First-principles data

| crystal | system | method | remark | result |
|---|---|---|---|---|
| Si substituting for Ni at the Σ5 (210)[001] symmetric tilt grain boundary in NiAl with the CsCl structure | area per solute atom of 0.73 nm² | RPBE | not checked against measurements | minimum segregation energy over all sites, relative to a substitutional site in bulk NiAl (negative if bound) -1.18 eV |
| substitutional Si on Al sites at the NiAl(110)/TaN(0001) interface (WC-type TaN, Ta-terminated) | one solute atom per 1.51 nm², with TaN strained 1.5% and -0.6% to fit a 13:20 surface-cell match at 16.1° rotation | r²SCAN | not checked against measurements; an idealized interface, with no sites tried inside the TaN | minimum segregation energy over all sites, relative to a substitutional site in bulk NiAl (negative if bound) -0.79 eV |
| Ni substituting for Al at the metastable form of the coincidence interface of NiAl(110) with N-terminated wurtzite AlN(000-1) | substituting on the most open Al site, one antisite atom per 0.93 nm², matched at 8:11 surface cells, rotated by 12.4°, AlN strained by 3.7% and -2.7% | r²SCAN | not checked against measurements; an idealized interface, with no sites tried inside the AlN; the clean interface may be only metastable | segregation energy from substitutional solution in the NiAl bulk (negative when the solute is bound) 0.44 eV |
| sulfur substituted for nickel at the coincidence-site-lattice (CSL) interface of NiAl(110) and Ru(0001) | substituting on the most open Ni site, one solute atom per 0.93 nm², matched at 8:15 surface cells, rotated by 30°, Ru strained by -0.2% and -2.2% | r²SCAN | not checked against measurements; an idealized interface, with no sites tried inside the Ru | segregation energy from substitutional solution in the NiAl bulk (negative when the solute is bound) -1.89 eV |
| Al-site Mn at the coincidence interface of NiAl(110) on O-terminated α-quartz SiO<sub>2</sub>(0001) | substituting on the most compressed Al site, one solute atom per 1.74 nm², matched at 15:8 surface cells, rotated by 30°, SiO<sub>2</sub> strained by 2.9% and 0.8% | r²SCAN | not checked against measurements; an idealized interface, with no sites tried inside the SiO2; the partner has distorted | segregation energy from substitutional solution in the NiAl bulk (negative when the solute is bound) 0.82 eV |
| S substituting for Ni at the coincidence interface of NiAl(110) with two sheets of graphene | one solute in every 1.04 nm², 9:20 surface cells coincident, 30° twist, graphene lattice strained by 0.8% and -1.2% | RPBE+D4 | not checked against measurements; an idealized interface, with no sites tried inside the graphene; the solute relaxes over 1 Å off that site | minimum segregation energy over all sites, relative to a substitutional site in bulk NiAl (negative if bound) -2.50 eV |
| S on the Al site at the coincidence interface between NiAl(110) and Si-terminated 3C-SiC(111) | one solute atom per 1.16 nm², with SiC strained 1.4% and -0.6% to fit a 10:14 surface-cell match at 10.9° rotation | PBEsol | not checked against measurements; an idealized interface, with no sites tried inside the SiC | minimum segregation energy over all sites, relative to a substitutional site in bulk NiAl (negative if bound) -1.60 eV |